When SrSbAsO6 (P312, #149) is calculated with r²SCAN, the formation energy from the elements is -1.99 eV/atom.

We ran r²SCAN on Sr3PdSn3Ge2 (P-62m, #189) and found that its formation energy from the elements is -0.64 eV/atom.